Calculated properties

PBEsol gives randomly placed interstitial O atoms in RhAl (space group Pm-3m) (11.8 per 100 lattice sites) (remark: not fully relaxed) a minimum O–O nearest-neighbor distance of 2.38 Å, a shortest O–Al distance of 1.76 Å, a shortest O–Rh distance of 2.01 Å, a minimum Al–Al nearest-neighbor distance of 2.69 Å, a shortest Al–Rh distance of 2.32 Å and a minimum Rh–Rh nearest-neighbor distance of 2.64 Å.